DFT results

| compound | space group | case | theory | remark | result |
|---|---|---|---|---|---|
| Zr4CuP | P4/mcc, tetragonal | compare: mixture | RPBE against the same mixture relaxed again | - | energy in RPBE above the mixture of its competing phases 64 meV per atom |
| Ca2SiSe4 | Pnma | - | the study of doping limits (r2SCAN, against HSE06's band edges) | - | n-type doping limit below the conduction-band bottom 0.96 eV; p-type doping limit above the valence-band top 0.05 eV |
| MnNbCl6 | P-31c | - | r2SCAN | the magnetic order is undecided | net moment 0.75 μB/atom |
| Ti8O9 (110) surface | C2/m, monoclinic | - | r2SCAN | - | work function 1.78 eV |
| La2Mn3FeSi4 | P-4m2, tetragonal | - | r2SCAN | - | shear modulus 73 GPa; Young's modulus 174 GPa |
| Mn3RuAl4 | Pmma | (011) surface | r2SCAN | - | work function 4.33 eV |
| SrCd2As2 (10-11) surface | P-3m1, trigonal | - | RPBE | - | adsorption energy of whole CO2 in RPBE -0.15 eV |
| La4AuTe3 | Cmmm, orthorhombic | - | r2SCAN | the magnetic order is undecided | net moment 0.09 μB/atom |
| BaSrInNbO6 | F-43m | - | r2SCAN | - | electronic permittivity by r2SCAN 4.39 |
| FeB-type lanthanum monosilicide (110) surface | - | - | r2SCAN | - | work function 2.80 eV |
| In2AlAsSe3 | Cm | - | r2SCAN+rVV10 | - | net moment 0.00 μB/atom |
| MgB2C2 | Pnnm | - | HSE06 | - | theoretical band gap 2.19 eV |